Relaxed structures from a DFT study of C on Al's site at the threading edge (a-type) dislocation in AlN (P63mc)

They can include metastable forms and reference structures, such as a clean host or a free molecule. Learned potentials proposed many of the starting structures, and made any amorphous part.

The defect in the dipole's cell (Al339CN340, charge -1), relaxed in r2SCAN:
680
Lattice="26.4386 0 -0.0002 1.6211 26.9622 -0.0001 0 0 9.9566" pbc="T T T"
Al 22.304 16.295 0.006
Al 25.125 16.315 0.01
C 23.725 18.819 0.036
Al 23.734 20.978 0.038
N 23.712 18.686 1.493
N 9.01 9.057 1.824
N 18.868 0.225 1.893
N 22.142 0.158 1.884
N 25.425 0.215 1.893
N 2.314 0.377 1.893
N 15.559 0.396 1.893
N 5.648 0.558 1.895
N 12.244 0.578 1.896
N 8.951 0.653 1.897
N 20.539 2.837 1.89
N 23.772 2.824 1.89
N 0.596 2.901 1.894
N 17.287 2.934 1.894
N 3.911 3.061 1.896
N 13.988 3.105 1.897
N 7.276 3.276 1.899
N 10.633 3.307 1.9
N 18.991 5.544 1.893
N 22.171 5.486 1.891
N 25.356 5.506 1.892
N 2.137 5.61 1.897
N 15.782 5.675 1.899
N 5.426 5.816 1.905
N 12.496 5.892 1.907
N 8.997 6.245 1.931
N 20.665 8.208 1.886
N 23.728 8.178 1.886
N 26.786 8.245 1.886
N 17.628 8.326 1.886
N 3.355 8.415 1.883
N 14.648 8.513 1.882
N 6.242 8.701 1.861
N 11.789 8.789 1.858
N 22.215 10.89 1.88
N 25.205 10.91 1.88
N 19.242 11.001 1.881
N 1.724 11.065 1.88
N 16.308 11.196 1.883
N 4.624 11.328 1.877
N 13.407 11.421 1.875
N 7.511 11.603 1.862
N 10.505 11.635 1.861
N 23.708 13.568 1.874
N 20.761 13.654 1.874
N 26.65 13.698 1.874
N 17.859 13.886 1.883
N 3.1 13.979 1.882
N 14.943 14.089 1.88
N 6.019 14.215 1.875
N 9.011 14.31 1.872
N 12.008 14.265 1.874
N 22.25 16.233 1.86
N 25.171 16.26 1.866
N 1.572 16.63 1.885
N 19.407 16.565 1.883
N 16.486 16.768 1.88
N 4.504 16.854 1.879
N 13.529 16.921 1.879
N 7.497 16.974 1.878
N 10.521 16.994 1.878
N 21.061 19.241 1.879
N 26.371 19.274 1.879
N 18.145 19.424 1.873
N 2.868 19.477 1.874
N 5.907 19.611 1.88
N 15.137 19.567 1.88
N 8.989 19.671 1.882
N 12.076 19.654 1.882
N 23.745 21.621 1.902
N 20.245 21.949 1.898
N 27.254 21.975 1.898
N 16.957 22.143 1.89
N 4.119 22.169 1.889
N 7.351 22.287 1.888
N 10.551 22.321 1.888
N 13.744 22.271 1.888
N 22.088 24.458 1.89
N 25.422 24.462 1.89
N 2.34 24.661 1.889
N 18.75 24.655 1.889
N 5.66 24.839 1.891
N 15.45 24.838 1.891
N 8.937 24.946 1.892
N 12.187 24.947 1.892
Al 22.326 18.007 2.382
Al 25.108 18.039 2.387
Al 23.752 23.511 2.364
Al 18.899 2.027 2.469
Al 22.152 1.959 2.465
Al 25.411 2.015 2.47
Al 2.278 2.169 2.472
Al 15.609 2.193 2.472
Al 5.619 2.358 2.474
Al 12.282 2.385 2.473
Al 8.958 2.468 2.474
Al 20.569 4.632 2.474
Al 23.765 4.618 2.474
Al 0.545 4.693 2.477
Al 17.36 4.73 2.476
Al 3.814 4.848 2.481
Al 14.1 4.897 2.479
Al 7.157 5.058 2.507
Al 10.733 5.106 2.494
Al 19.109 7.34 2.482
Al 22.188 7.28 2.481
Al 25.279 7.299 2.482
Al 1.913 7.401 2.485
Al 16.064 7.469 2.484
Al 4.924 7.585 2.487
Al 13.087 7.656 2.485
Al 7.775 7.896 2.489
Al 10.286 7.955 2.497
Al 20.699 9.999 2.483
Al 23.716 9.967 2.483
Al 26.728 10.036 2.483
Al 17.716 10.124 2.483
Al 3.256 10.211 2.482
Al 14.779 10.314 2.48
Al 6.159 10.484 2.477
Al 11.884 10.56 2.477
Al 9.017 10.757 2.475
Al 22.215 12.669 2.482
Al 25.211 12.689 2.482
Al 19.253 12.789 2.482
Al 1.728 12.853 2.482
Al 16.338 12.999 2.48
Al 4.629 13.12 2.479
Al 13.424 13.209 2.479
Al 7.536 13.357 2.481
Al 10.5 13.386 2.48
Al 23.717 15.327 2.485
Al 20.756 15.424 2.487
Al 26.674 15.469 2.488
Al 17.884 15.689 2.479
Al 3.104 15.778 2.48
Al 14.964 15.885 2.478
Al 6.029 15.993 2.48
Al 12.008 16.041 2.479
Al 9.014 16.083 2.479
Al 1.464 18.431 2.479
Al 19.54 18.368 2.475
Al 4.421 18.643 2.474
Al 16.6 18.566 2.472
Al 13.585 18.709 2.474
Al 7.461 18.757 2.475
Al 10.529 18.778 2.475
Al 21.838 20.922 2.46
Al 25.651 20.963 2.457
Al 2.528 21.244 2.458
Al 18.534 21.193 2.455
Al 5.765 21.393 2.468
Al 12.134 21.441 2.47
Al 15.314 21.352 2.466
Al 8.959 21.457 2.471
Al 20.38 23.74 2.453
Al 27.136 23.762 2.453
Al 17.062 23.932 2.463
Al 4.034 23.955 2.464
Al 7.318 24.076 2.469
Al 10.561 24.113 2.47
Al 13.796 24.063 2.468
Al 22.123 26.275 2.455
Al 25.402 26.278 2.455
Al 2.296 26.454 2.465
Al 18.806 26.451 2.465
Al 5.631 26.633 2.468
Al 15.492 26.636 2.468
Al 8.935 26.746 2.47
Al 12.206 26.749 2.47
N 7.741 7.817 4.346
N 10.315 7.855 4.346
N 9.021 10.726 4.333
N 22.3 17.99 4.255
N 25.127 18.035 4.262
N 23.758 23.594 4.337
N 22.152 1.99 4.378
N 25.416 2.047 4.38
N 18.895 2.055 4.38
N 2.284 2.203 4.383
N 15.604 2.22 4.383
N 5.628 2.39 4.389
N 12.277 2.412 4.389
N 8.959 2.493 4.39
N 20.57 4.649 4.379
N 23.766 4.637 4.379
N 0.545 4.714 4.381
N 17.363 4.746 4.382
N 3.813 4.873 4.386
N 14.105 4.916 4.387
N 7.187 5.101 4.393
N 10.726 5.132 4.395
N 19.115 7.338 4.374
N 22.189 7.283 4.374
N 25.275 7.302 4.374
N 1.902 7.397 4.373
N 16.081 7.458 4.372
N 4.896 7.564 4.366
N 13.121 7.628 4.366
N 20.697 9.99 4.372
N 23.717 9.96 4.371
N 26.733 10.026 4.371
N 17.713 10.108 4.372
N 3.263 10.193 4.37
N 14.776 10.291 4.37
N 6.165 10.457 4.36
N 11.882 10.529 4.357
N 22.214 12.658 4.368
N 25.217 12.677 4.368
N 1.741 12.837 4.37
N 19.243 12.772 4.37
N 16.326 12.975 4.371
N 4.645 13.097 4.368
N 13.412 13.185 4.367
N 7.548 13.336 4.357
N 10.496 13.366 4.356
N 23.72 15.32 4.365
N 20.752 15.412 4.368
N 26.681 15.463 4.37
N 17.872 15.661 4.368
N 3.118 15.753 4.368
N 14.953 15.864 4.37
N 6.04 15.976 4.366
N 12.002 16.026 4.366
N 9.016 16.07 4.365
N 19.529 18.335 4.363
N 1.471 18.406 4.368
N 16.596 18.549 4.371
N 4.425 18.632 4.371
N 13.582 18.701 4.372
N 7.463 18.753 4.372
N 10.528 18.774 4.372
N 21.87 20.924 4.411
N 25.629 20.981 4.407
N 18.54 21.196 4.384
N 2.527 21.253 4.383
N 5.765 21.404 4.379
N 12.135 21.449 4.378
N 15.316 21.358 4.38
N 8.959 21.466 4.378
N 20.376 23.765 4.373
N 27.146 23.795 4.373
N 4.041 23.983 4.378
N 17.057 23.954 4.379
N 7.322 24.099 4.38
N 10.562 24.131 4.38
N 13.794 24.082 4.38
N 22.118 26.318 4.374
N 25.411 26.324 4.373
N 2.306 26.49 4.379
N 18.799 26.482 4.379
N 5.639 26.665 4.383
N 15.485 26.663 4.383
N 8.939 26.772 4.384
N 12.204 26.772 4.384
Al 5.416 5.824 4.943
Al 12.516 5.896 4.939
Al 9.007 6.3 4.865
Al 9.014 8.998 4.945
Al 22.104 24.49 4.94
Al 25.413 24.5 4.94
Al 18.873 0.246 4.952
Al 22.144 0.179 4.953
Al 25.423 0.241 4.952
Al 2.313 0.405 4.957
Al 15.563 0.418 4.957
Al 5.649 0.583 4.958
Al 12.246 0.598 4.957
Al 8.952 0.672 4.957
Al 23.772 2.841 4.958
Al 0.594 2.922 4.958
Al 20.54 2.851 4.958
Al 17.292 2.951 4.958
Al 3.909 3.086 4.958
Al 13.992 3.125 4.957
Al 7.277 3.305 4.952
Al 10.634 3.327 4.952
Al 22.172 5.494 4.962
Al 25.352 5.516 4.961
Al 2.126 5.621 4.958
Al 18.998 5.55 4.96
Al 15.797 5.681 4.956
Al 20.667 8.205 4.968
Al 23.727 8.178 4.968
Al 26.782 8.242 4.969
Al 17.634 8.316 4.967
Al 3.349 8.403 4.969
Al 14.658 8.493 4.967
Al 6.246 8.67 4.959
Al 11.786 8.748 4.958
Al 22.214 10.886 4.972
Al 25.208 10.905 4.973
Al 19.238 10.989 4.972
Al 1.731 11.055 4.972
Al 16.302 11.176 4.968
Al 4.637 11.307 4.967
Al 13.398 11.396 4.967
Al 7.526 11.574 4.964
Al 10.498 11.606 4.965
Al 20.759 13.649 4.977
Al 23.711 13.57 4.976
Al 26.655 13.696 4.978
Al 17.849 13.865 4.969
Al 3.115 13.96 4.969
Al 14.932 14.068 4.969
Al 6.034 14.196 4.968
Al 11.999 14.246 4.968
Al 9.013 14.296 4.967
Al 22.26 16.274 4.967
Al 25.161 16.307 4.967
Al 19.4 16.545 4.969
Al 1.583 16.615 4.971
Al 4.509 16.841 4.971
Al 16.484 16.75 4.969
Al 13.525 16.908 4.97
Al 7.5 16.966 4.969
Al 10.52 16.987 4.969
Al 23.698 18.787 5.021
Al 21.087 19.191 4.961
Al 26.339 19.241 4.966
Al 18.163 19.412 4.974
Al 2.853 19.472 4.975
Al 5.9 19.611 4.969
Al 15.145 19.562 4.969
Al 8.987 19.673 4.968
Al 12.078 19.654 4.968
Al 23.775 21.815 5.007
Al 20.262 21.972 4.965
Al 27.247 22.006 4.965
Al 4.11 22.19 4.961
Al 16.971 22.157 4.961
Al 7.347 22.302 4.963
Al 10.552 22.333 4.963
Al 13.749 22.282 4.963
Al 2.333 24.689 4.956
Al 18.76 24.676 4.955
Al 5.657 24.864 4.959
Al 15.454 24.857 4.958
Al 8.937 24.966 4.96
Al 12.189 24.964 4.96
N 6.242 8.702 6.84
N 11.789 8.789 6.836
N 9.01 9.057 6.803
N 7.511 11.603 6.84
N 10.505 11.635 6.839
N 22.267 16.332 6.845
N 25.149 16.365 6.845
N 23.698 19.02 6.764
N 21.038 19.225 6.84
N 26.381 19.269 6.845
N 18.867 0.231 6.866
N 22.143 0.164 6.868
N 25.428 0.223 6.866
N 2.315 0.378 6.87
N 15.559 0.397 6.87
N 5.648 0.558 6.873
N 12.244 0.578 6.874
N 8.951 0.653 6.876
N 20.538 2.839 6.869
N 23.773 2.827 6.869
N 0.597 2.904 6.871
N 17.287 2.937 6.871
N 3.911 3.062 6.874
N 13.988 3.106 6.875
N 7.276 3.277 6.878
N 10.633 3.307 6.879
N 18.991 5.546 6.871
N 22.171 5.489 6.869
N 25.356 5.508 6.87
N 2.137 5.612 6.875
N 15.782 5.677 6.877
N 5.426 5.817 6.883
N 12.496 5.892 6.885
N 8.997 6.245 6.909
N 20.666 8.212 6.864
N 23.728 8.182 6.864
N 26.785 8.249 6.864
N 17.629 8.329 6.865
N 3.354 8.418 6.862
N 14.649 8.513 6.861
N 22.217 10.901 6.859
N 25.202 10.921 6.859
N 19.245 11.009 6.861
N 1.719 11.075 6.86
N 16.309 11.197 6.861
N 4.624 11.328 6.855
N 13.407 11.42 6.853
N 23.708 13.598 6.85
N 20.771 13.678 6.858
N 26.637 13.725 6.858
N 17.86 13.886 6.86
N 3.099 13.981 6.858
N 14.943 14.089 6.858
N 6.018 14.215 6.853
N 9.01 14.31 6.851
N 12.008 14.265 6.852
N 1.576 16.633 6.856
N 19.401 16.565 6.855
N 16.486 16.767 6.859
N 4.503 16.854 6.858
N 13.529 16.921 6.858
N 7.497 16.974 6.857
N 10.521 16.994 6.857
N 18.137 19.426 6.861
N 2.873 19.48 6.861
N 5.908 19.611 6.86
N 15.134 19.567 6.86
N 8.989 19.671 6.861
N 12.075 19.654 6.861
N 23.767 21.797 6.902
N 20.246 21.953 6.863
N 27.26 21.984 6.864
N 16.958 22.144 6.865
N 4.12 22.171 6.865
N 7.351 22.287 6.866
N 10.551 22.321 6.866
N 13.744 22.271 6.866
N 22.085 24.479 6.856
N 25.431 24.488 6.855
N 2.341 24.665 6.867
N 18.75 24.656 6.867
N 5.66 24.84 6.869
N 15.45 24.838 6.869
N 8.937 24.947 6.87
N 12.188 24.947 6.87
Al 18.897 2.031 7.449
Al 22.152 1.965 7.449
Al 25.413 2.019 7.449
Al 15.608 2.193 7.45
Al 21.857 20.917 7.42
Al 25.644 20.976 7.433
Al 2.529 21.248 7.443
Al 18.536 21.195 7.439
Al 5.765 21.394 7.447
Al 12.134 21.441 7.449
Al 15.315 21.352 7.445
Al 8.959 21.457 7.449
Al 20.385 23.743 7.438
Al 27.135 23.769 7.44
Al 17.062 23.932 7.443
Al 4.034 23.956 7.444
Al 7.318 24.077 7.447
Al 10.561 24.113 7.448
Al 13.797 24.063 7.447
Al 22.117 26.287 7.446
Al 25.411 26.291 7.446
Al 2.297 26.457 7.444
Al 18.806 26.453 7.443
Al 5.631 26.633 7.447
Al 15.492 26.636 7.446
Al 8.935 26.747 7.448
Al 12.206 26.749 7.448
Al 2.278 2.171 7.451
Al 5.62 2.359 7.452
Al 12.282 2.385 7.451
Al 8.958 2.468 7.452
Al 20.569 4.634 7.454
Al 23.766 4.621 7.454
Al 0.545 4.696 7.455
Al 17.36 4.731 7.455
Al 3.814 4.849 7.459
Al 14.1 4.897 7.457
Al 7.157 5.059 7.485
Al 10.733 5.106 7.472
Al 19.11 7.342 7.46
Al 22.189 7.283 7.459
Al 25.278 7.302 7.46
Al 1.912 7.403 7.463
Al 16.065 7.47 7.462
Al 4.923 7.586 7.465
Al 13.087 7.656 7.463
Al 7.775 7.896 7.468
Al 10.286 7.955 7.475
Al 20.702 10.005 7.461
Al 23.716 9.972 7.461
Al 26.725 10.042 7.462
Al 17.719 10.128 7.461
Al 3.252 10.216 7.46
Al 14.78 10.314 7.459
Al 6.158 10.485 7.455
Al 11.884 10.56 7.455
Al 9.017 10.757 7.454
Al 22.221 12.683 7.462
Al 25.204 12.703 7.462
Al 19.26 12.802 7.461
Al 1.718 12.868 7.46
Al 16.34 12.999 7.458
Al 4.626 13.121 7.457
Al 13.424 13.209 7.457
Al 7.536 13.357 7.459
Al 10.5 13.386 7.458
Al 23.717 15.367 7.455
Al 20.776 15.461 7.456
Al 26.65 15.51 7.456
Al 17.887 15.688 7.458
Al 3.099 15.777 7.459
Al 14.964 15.885 7.457
Al 6.028 15.993 7.459
Al 12.008 16.041 7.458
Al 9.013 16.082 7.458
Al 22.348 18.097 7.48
Al 25.074 18.136 7.483
Al 1.463 18.429 7.455
Al 19.535 18.363 7.454
Al 4.422 18.642 7.457
Al 16.596 18.564 7.455
Al 13.584 18.708 7.454
Al 7.462 18.757 7.455
Al 10.528 18.778 7.454
Al 23.757 23.6 7.508
N 4.896 7.565 9.344
N 13.121 7.628 9.344
N 7.741 7.817 9.324
N 10.315 7.855 9.325
N 20.697 9.991 9.349
N 23.717 9.961 9.349
N 26.732 10.027 9.349
N 17.715 10.112 9.35
N 3.261 10.197 9.348
N 14.777 10.293 9.348
N 6.165 10.458 9.338
N 11.883 10.53 9.336
N 9.021 10.727 9.312
N 22.215 12.659 9.345
N 25.217 12.678 9.345
N 1.735 12.847 9.347
N 19.252 12.783 9.347
N 16.33 12.977 9.35
N 4.643 13.098 9.346
N 13.414 13.186 9.345
N 7.547 13.336 9.335
N 10.496 13.366 9.335
N 23.721 15.31 9.327
N 20.786 15.445 9.335
N 26.653 15.49 9.336
N 3.106 15.755 9.35
N 14.96 15.865 9.349
N 6.036 15.977 9.345
N 12.004 16.027 9.345
N 9.015 16.071 9.343
N 19.602 18.334 9.345
N 1.415 18.397 9.346
N 21.753 20.938 9.348
N 22.152 1.993 9.358
N 18.89 2.062 9.359
N 25.422 2.053 9.359
N 2.285 2.204 9.361
N 15.602 2.222 9.362
N 5.628 2.391 9.367
N 12.277 2.412 9.367
N 8.959 2.493 9.368
N 20.569 4.649 9.358
N 23.767 4.638 9.357
N 0.546 4.716 9.359
N 17.362 4.748 9.36
N 3.814 4.874 9.365
N 14.105 4.917 9.365
N 7.187 5.102 9.371
N 10.726 5.133 9.373
N 19.115 7.339 9.352
N 22.189 7.283 9.352
N 25.275 7.303 9.352
N 1.902 7.398 9.351
N 16.081 7.46 9.35
N 17.888 15.666 9.35
N 22.501 18.077 9.382
N 24.953 18.095 9.388
N 16.618 18.548 9.352
N 4.408 18.63 9.351
N 13.589 18.7 9.352
N 7.458 18.753 9.351
N 10.529 18.774 9.351
N 25.729 20.971 9.356
N 18.527 21.201 9.362
N 2.536 21.255 9.363
N 5.766 21.403 9.357
N 12.134 21.448 9.356
N 15.315 21.357 9.358
N 8.959 21.466 9.356
N 23.757 23.741 9.361
N 20.368 23.778 9.355
N 27.149 23.802 9.356
N 4.042 23.983 9.358
N 17.054 23.955 9.358
N 7.322 24.098 9.358
N 10.562 24.131 9.358
N 13.793 24.081 9.359
N 22.097 26.34 9.36
N 25.431 26.345 9.36
N 2.31 26.494 9.358
N 18.793 26.488 9.358
N 5.64 26.666 9.361
N 15.484 26.664 9.361
N 8.939 26.772 9.362
N 12.203 26.772 9.362
Al 9.007 6.3 9.843
Al 22.143 0.172 9.923
Al 25.427 0.245 9.933
Al 18.868 0.251 9.932
Al 2.314 0.405 9.935
Al 15.561 0.42 9.935
Al 5.649 0.583 9.936
Al 12.245 0.599 9.936
Al 8.952 0.672 9.936
Al 20.54 2.85 9.935
Al 23.773 2.84 9.935
Al 0.596 2.925 9.937
Al 17.289 2.954 9.936
Al 3.909 3.087 9.936
Al 13.991 3.126 9.935
Al 7.277 3.305 9.93
Al 10.634 3.328 9.93
Al 22.172 5.494 9.94
Al 25.352 5.516 9.939
Al 2.127 5.622 9.936
Al 18.997 5.551 9.938
Al 15.796 5.683 9.934
Al 5.416 5.825 9.921
Al 12.515 5.897 9.917
Al 20.667 8.206 9.945
Al 23.727 8.178 9.946
Al 26.782 8.243 9.946
Al 17.635 8.319 9.945
Al 3.349 8.405 9.946
Al 14.658 8.494 9.945
Al 6.246 8.671 9.937
Al 11.786 8.749 9.937
Al 9.014 8.998 9.923
Al 19.241 10.996 9.948
Al 1.729 11.059 9.948
Al 16.303 11.177 9.947
Al 4.637 11.307 9.945
Al 13.398 11.397 9.945
Al 7.526 11.575 9.943
Al 10.498 11.607 9.943
Al 20.77 13.668 9.949
Al 26.647 13.711 9.949
Al 17.854 13.868 9.948
Al 3.113 13.962 9.948
Al 14.934 14.069 9.947
Al 6.032 14.196 9.947
Al 12 14.246 9.947
Al 9.013 14.296 9.945
Al 16.493 16.75 9.948
Al 4.502 16.84 9.949
Al 13.529 16.908 9.948
Al 7.497 16.966 9.947
Al 10.52 16.986 9.947
Al 18.202 19.409 9.942
Al 2.821 19.467 9.944
Al 5.89 19.61 9.946
Al 15.158 19.561 9.946
Al 8.985 19.672 9.945
Al 12.081 19.653 9.946
Al 20.258 21.975 9.928
Al 27.24 22.002 9.931
Al 4.11 22.187 9.939
Al 16.968 22.155 9.938
Al 7.347 22.301 9.941
Al 10.552 22.333 9.941
Al 13.749 22.281 9.941
Al 22.126 24.487 9.916
Al 25.387 24.494 9.917
Al 2.33 24.689 9.931
Al 18.76 24.68 9.931
Al 5.657 24.863 9.937
Al 15.454 24.858 9.936
Al 8.937 24.965 9.938
Al 12.189 24.964 9.938
Al 22.214 10.887 9.95
Al 25.209 10.906 9.951
Al 23.711 13.568 9.954
Al 1.565 16.615 9.952
Al 19.422 16.55 9.951
Al 21.17 19.225 9.952
Al 26.278 19.256 9.954
